DFT results

We ran r2SCAN+rVV10//rev-vdW-DF2 on solid In(CH2SiMe3)3 (CH2SiMe3 has SMILES C[Si](C)(C)[CH2-]) (molecular crystal, space group P1̄, Z = 2 in the primitive cell) (remark: the same calculation in rev-vdW-DF2 missed its lab check on differences between like compounds; melting and decomposition are ignored) and found that its log10(p_vap/Pa) at 25 °C is -2.4, its log10(p_vap/Pa) at 50 °C is -0.8, its log10(p_vap/Pa) at 100 °C is 1.8, its log10(p_vap/Pa) at 150 °C is 3.8 and its sublimation temperature T_sub at a vapour pressure of 1 mmHg is 380 K.

When solid Al2(OSiMe3)2Cl4 (molecular crystal, space group P21/c, Z = 2 in the primitive cell) is calculated with r2SCAN+rVV10//rev-vdW-DF2 (remark: the same calculation in rev-vdW-DF2 missed its lab check on differences between like compounds; melting and decomposition are ignored), the log10(p_vap/Pa) at 25 °C is -0.8, the log10(p_vap/Pa) at 50 °C is 0.6, the log10(p_vap/Pa) at 100 °C is 2.8, the log10(p_vap/Pa) at 150 °C is 4.5 and the sublimation temperature T_sub at a vapour pressure of 1 mmHg is 356 K.